First-principles data

r²SCAN+rVV10 predicts that an N atom (in C6H18N3Sn; bonded to 2 C and Sn; one of 2 alike) of the adsorbed product of the step O-H* + Sn(NMe2)4 → O-Sn(NMe2)3* + HNMe2 on OH-terminated m-HfO2(001) (7.6 bridging OH nm⁻²) (at a coverage of 0.95/nm²) (remark: the product may have lower forms) has a minimum N–C bond length of 1.44 Å, a largest bond length d(N–C) of 1.45 Å, a d_N-Sn of 2.07 Å and a vertical position with respect to the top non-H surface atom prior to adsorption of 2.3 Å. r²SCAN+rVV10 gives an N atom (in C12H33HfN4; bonded to 2 C and Hf; one of 3 alike) of reacted Hf(NEtMe)4 (turned into C12H33HfN4 (with H from the slab, on O)) on α-quartz SiO2(0001) with 9.7 geminal silanols per nm² (coverage 0.70 per nm²) (remark: other products may be lower) a minimum N–C bond length of 1.45 Å, a largest bond length d(N–C) of 1.46 Å, a d_N-Hf of 2.03 Å and a vertical position with respect to the top non-H surface atom prior to adsorption of 2.7 Å.